Simulation summary

formula; symmetry; system; theory; remark; result
Σ13 (320)[001] symmetric tilt grain boundary in rock-salt TiC; -; -; DFT-r2SCAN; not checked against measurements; "grain boundary energy 2.464 J/m²; excess volume per area 0.14 Å"
gaseous Hdmap; -; Hdmap: 1-dimethylamino-2-propanol; PBE0-D3(BJ); -; "shortest C-H distance 1.090 Å; longest C-H distance 1.10 Å; shortest C-C distance 1.510 Å; longest C-C distance 1.52 Å; C-O distance 1.41 Å; O-H distance 0.97 Å"
GeH(GeH3)(SiH3)-SiH3 + HO2⁻ reaction in aqueous solution (Ge–Si bond oxidation, SiGe cluster model); -; stepwise oxidation mechanism, 3 additional explicit waters, etchant concentration 1 mol/L; LC-ωPBE-D3(BJ)/SMD//B3LYP-D4; "this method missed its lab check; no saddle was found, so a constrained structure stands in for it"; Gibbs energy of the second transition state relative to the separated reactants (Ge-Si breaks, 25 °C) 43.0 kJ/mol
OH-terminated amorphous SiO2 (4.1 OH nm⁻²); -; "MoO2Br2 adsorbed on a full inhibitor layer of acetic acid (bound by AcOH + OH* → C2H3O2* + H2O; 3.4 per nm²), less one molecule per cell,, surface cell area 1.45 nm², p = 10 Pa"; transition-state theory on optB88-vdW//r2SCAN+rVV10; "not checked against measurements; one patch of a glass that a learned potential made; the slab has a lower form; with estimated vibrations"; log10 of the equilibrium fractional coverage by the intact molecule, ignoring reactions (400 °C) -7.3
bare Ru(0001) surface; -; "band of the symmetric Ru-C stretch of CH3 bonded to three Ru (mixed with the skeletal bend at Ru bonded to C and 9 Ru; one mode per cell) at the reacting site before the step Me* + H* → CH4 (earlier: CH4 dissociates at a bond to H), lateral cell size 1.0 nm²"; DFT-PBEsol; such values missed their lab check in r2SCAN+rVV10; harmonic wavenumber 417 cm-1
reaction Al(Cp)* → Al* + (Cp)* on Al/Sc-terminated Al3Sc(111); -; -; harmonic transition-state theory on RPBE//rev-vdW-DF2; -; "log10 of the forward rate constant in s⁻¹ (200 °C) 4.2; log10 of the forward rate constant in s⁻¹ (300 °C) 5.6; log10 of the forward rate constant in s⁻¹ (400 °C) 6.5; log10 of the backward rate constant in s⁻¹ (300 °C, per site at unit coverages) 5.9; log10 of the reaction probability per collision from the gas (300 °C) -0.3"
substitutional N at the O site in a-InGaZnO with In:Ga:Zn = 2:3:1; -; O site originally coordinated by Ga (1.87 Å) and two In (2.12 and 2.14 Å); DFT-r2SCAN; "a learned potential made the glass; not checked against measurements, and a related check on crystals missed; a single hole may be bound too weakly; one site in one model"; "transition level below conduction band (+1/0) 0.45 eV; transition level below conduction band (0/-1) 0.52 eV; transition level above valence band (+1/0) 1.14 eV; transition level above valence band (0/-1) 1.07 eV"
bixbyite indium oxide; Ia-3; germanium-on-indium substitution adjacent to fluorine in an interstitial position, charge +1, spin 1/2, on the In site with 6 O at a mean 2.18 Å, about C1 symmetry, nucleus: In with 6 O at 2.10 to 2.37 Å, 2.37 Å from the atom with the most spin; PBEsol on HSE06 geometries; "a lower, rearranged state exists; the isotropic part lacks core polarization"; "isotropic ¹¹⁵In hyperfine coupling a -47.8 MHz; axial ¹¹⁵In hyperfine coupling b (A∥ = a + 2b) -1.50 MHz"
CH2C* + O* → CHC* + OH* step on the (0001) surface of Co; -; -; r2SCAN+rVV10//rev-vdW-DF2; the same calculation in rev-vdW-DF2 missed its lab check; activation barrier from the separately adsorbed reactants 1.20 eV
near-interfacial (V_O + 2 H) defect in the a-Al2O3/bixbyite In2O3(001) heterostructure; -; 1.9 Å deep in a-Al2O3, measured from interface 1; HISS; "one site in one model; the passivant doesn't stay bonded at the defect; includes a wider rearrangement of the stack; the same calculation in HSE06 missed its lab check"; transition level above valence band of bixbyite In2O3 (+4/+2) 3.48 eV
amorphous oxide with a metal composition of In:Ga:Zn = 2:1:3; -; "O atom (bonded to 1 In and 3 Zn; 3.76 Å from the defect) at interstitial H (charge +1; as a hydroxyl; nearest metals Zn at 2.4 Å, Zn at 2.4 Å, In at 2.7 Å, In at 2.8 Å and In at 2.8 Å)"; LAK on r2SCAN geometries; "such values missed their lab check; a learned potential made the glass"; quadrupole coupling C_Q of ¹⁷O -2.03 MHz
bond-breaking step that turns adsorbed CH2NCCH into adsorbed CHCNCH plus hydrogen adatom on Al/Co-terminated CoAl(110); -; -; r2SCAN+rVV10//rev-vdW-DF2; "not checked against measurements; the slab's lower magnetic state isn't used"; reaction energy (each species adsorbed separately) -0.61 eV
N_O defect in amorphous InGaZnO4 with a low mass density of 4.75 g cm⁻³; -; site mean; DD-PBE0; "a learned potential made the glass; not checked against measurements, and a related check on crystals missed"; "transition level below conduction band (+1/-1) 1.60 eV; transition level above valence band (+1/-1) 2.55 eV"
Si(110), with one H on each top Si atom; -; etch step (*Si)(*SiH)2SiH + H2(g) → (*SiH)2SiH2 + *SiH (H2 breaking the Si-Si back bond), 1.25 nm² cell; r2SCAN+rVV10; its k-points omit Γ, so the gap may be too wide; "highest occupied level of the slab (before the step, relative to vacuum) -5.31 eV; lowest unoccupied level of the slab (before the step, relative to vacuum) -3.23 eV"
baddeleyite (zirconia); -; chlorine-on-oxygen substitution adjacent to a vacancy on the oxygen sublattice, charge +3, on the O site with 3 Zr at 2.05 to 2.16 Å, atom: Zr with 5 O at 2.00 to 2.18 Å and 1 Cl at 2.51 Å, 2.4 Å from the defect; r2SCAN ΔSCF; such values missed their lab check, which had only other elements; "core-level Zr 3d binding-energy shift (relative to the perfect crystal) 0.72 eV; initial-state part of the Zr 3d shift (relative to the perfect crystal) 0.74 eV; final-state (screening) part of the Zr 3d shift (relative to the perfect crystal) -0.02 eV"
Si0.5Ge0.5(100)-(2×1), with one H on each dimer atom, after adsorbing 2.4 HF per nm²; -; lateral cell area of 1.23 nm²; r2SCAN+rVV10; "a rebuilt layer, which a real surface needn't reach; one random arrangement of the alloy"; "mean Bader charge (added H bonded to 1 Ge) -0.31 e; mean H-Ge bond length (added H bonded to 1 Ge) 1.536 Å"